First-principles data

compound  case  theory  remark  result
bare TiN(100)  reaction SiMe2(C2H4CF3)(NMe2) → C7H15F3NSi* + H* (by C-H scission, with the H going to the surface's N; SiMe2(C2H4CF3)(NMe2) = (dimethylamino)dimethyl(3,3,3-trifluoropropyl)silane), 1.16 nm² cell  r²SCAN+rVV10  crowded by its periodic images  Bader charge of the reacting Ti atom at the transition state 1.84 e; Bader charge of the reacting N atom at the transition state -1.73 e; Bader charge of the reacting C atom at the transition state -0.21 e; Bader charge of the reacting H atom at the transition state 0.36 e
clean C54-TiSi2(001)  reaction C4H9S* + H2 → BuSH + H* at a full inhibitor layer of butanethiol (bound by BuSH → C4H9S* + H*; 5.1 per nm²), 1.57 nm² surface unit cell  r²SCAN+rVV10  the slab has a lower form  Bader charge of the reacting Ti atom at the transition state 1.39 e; Bader charge of the reacting Si atom at the transition state -0.45 e; Bader charge of the reacting S atom at the transition state -0.47 e